Computed values

When double perovskite NaLa2TaO6 (under uniaxial strain of +3% in the [100] direction, other dimensions fixed) is calculated with r2SCAN meta-GGA, the calculated smallest direct gap is 4.624 eV.
When trigonal AlPSiS (space group P3m1, trigonal) is calculated with vdW-DF3-opt1, the calculated smallest direct gap is 1.986 eV.
We ran HSE06 hybrid DFT on monoclinic ordered AgGaS1.5Te0.5 (space group C2, monoclinic) (-1.5% (010) biaxial strain) and found that its calculated smallest direct gap is 1.915 eV, its elastic strain energy is 2.291 meV atom⁻¹ and its mean in-plane stress (negative in compression) is -1.049 GPa.
We ran HSE06 hybrid DFT on orthorhombic RbAu2PSe4 (space group I222, orthorhombic) (at 1.5 gigapascals) and found that its calculated smallest direct gap is 1.787 eV.
When trigonal Al3PAs2 (space group P3m1, trigonal) (uniaxial [1-100] strain of +1%) is calculated with HSE06 hybrid DFT, the calculated smallest direct gap is 2.960 eV.
We ran DFT-LDA on HP3-silicon(IV) sulfide and found that its calculated smallest direct gap is 2.701 eV.
When tetragonal SNF (space group P-421c, tetragonal) is calculated with HSE06+D3(BJ), the calculated smallest direct gap is 5.233 eV.
We ran HSE06 hybrid DFT on GeSi13 (space group R3m) and found that its calculated smallest direct gap is 2.087 eV and its direction-averaged hole mass m_h (harmonic mean) is 0.223 m_0.
When MgCd2S3 (space group P3m1) (+3.6% biaxial strain in the (0001) plane, other dimensions held) is calculated with HSE06@PBE, the calculated smallest direct gap is 2.355 eV.
When orthorhombic ordered Rb0.5Li0.5NaSe0.5S0.5 (space group Imm2, orthorhombic) is calculated with r2SCAN meta-GGA, the calculated smallest direct gap is 2.442 eV.
Experiment gives ZnO (P63mc) a band gap of 3.4 eV (wurtzite, 300 K). When zinc(II) oxide (ZnO) is calculated with HSEsol, the calculated smallest direct gap is 2.368 eV.
When Mg3Pb2HgS6 (space group P3m1) (on the lattice of Mg3Cd2HgS6) is calculated with optB86b-vdW, the calculated smallest direct gap is 1.205 eV.
When rhombohedral ordered Cd0.5Hg0.5Se0.5Te0.5 (space group R3m, rhombohedral) is calculated with HSE12, the calculated smallest direct gap is 0.436 eV.
We ran DFT (PBEsol) on Pb3ZnSe2Te2 (space group Amm2) and found that its calculated smallest direct gap is 0.433 eV.
We ran HISS+SOC on trigonal Zr2Ru3Sn (space group P-3m1, trigonal) and found that its calculated smallest direct gap is 1.230 eV.
When KLiCdTe2 (space group I-4m2) (on the lattice of KLiMgTe2) is calculated with DFT-LDA, the calculated smallest direct gap is 1.163 eV.